{"compound": "bare Ru(0001) versus amorphous SiO2 with 4.1 OH per nm²", "system": "initial uptake of (ethylcyclopentadienyl)(pyrrolyl)ruthenium after the inhibitor acetylacetone (enol) (100 Pa; a layer with a one-molecule gap in each cell wherever it stays), precursor at 10 Pa", "method": "transition-state theory on rev-vdW-DF2//r2SCAN+rVV10 (no better than guessing on published processes)", "remark": "this method missed its lab check on sticking probabilities; first steps on ideal surfaces, not a film's selectivity; one patch of a glass that a learned potential made; the limits are for a further step that takes 1 s or no time; the slab has a lower form; this approach missed its lab check on selectivity; uptake on Ru(0001) is rough; uptake on SiO2 is rough", "lower bound on log10(r_uptake on Ru(0001) / r_uptake on SiO2) at 150 °C": -2.6, "lower bound on log10(r_uptake on Ru(0001) / r_uptake on SiO2) at 250 °C": 0.2, "lower bound on log10(r_uptake on Ru(0001) / r_uptake on SiO2) at 350 °C": -2.5, "maximum log10 ratio of uptake rates, Ru(0001) over SiO2, at 150 °C (upper bound)": 6.9, "maximum log10 ratio of uptake rates, Ru(0001) over SiO2, at 250 °C (upper bound)": 5.6, "maximum log10 ratio of uptake rates, Ru(0001) over SiO2, at 350 °C (upper bound)": 4.8}